Calculated properties

| Crystal | System | Method | Remark | ΔEB(Zn 1s, initial state) with respect to the pristine-film Zn average [eV] | Zn 1s binding energy shift without final-state effects, relative to the same atom in the absence of the defect [eV] |
|---|---|---|---|---|---|
| low-density non-crystalline InGaZnO4 (mass density 5.53 g/cm³) | Zn atom (bonded to 4 O; 3.50 Å from the defect) at an O vacancy holding one H (charge +1; as H on metal; the missing O was bonded to 1 In, 1 Ga and 1 Zn; nearest metals Zn at 1.9 Å, In at 2.1 Å, Ga at 2.7 Å, Zn at 3.4 Å and Zn at 3.4 Å) | DFT (r2SCAN) | not checked against measurements; a learned potential made the glass; includes a lasting rearrangement of the glass; without the cell's charged background, about 0.2 eV higher per unit of positive charge; with the core hole its sign may differ | 0.14 | 0.01 |